Calculated properties

gas-phase dissociative electron attachment e⁻ + NbF4(NHtBu) → NbF4 + NHtBu⁻; r²SCAN-D4//ωB97X-D3(BJ) (remark: not checked against measurements); 0 K thermochemical limit for the reaction 2.69 eV
gas-phase DEA reaction TaCl4(NiPr2) + e⁻ → TaCl3(NiPr2)⁻ + Cl; PBE0-D3(BJ)//ωB97X-D3(BJ) (remark: not checked against measurements; a ground state's spin is unsure); 0 K thermochemical limit for the reaction 2.69 eV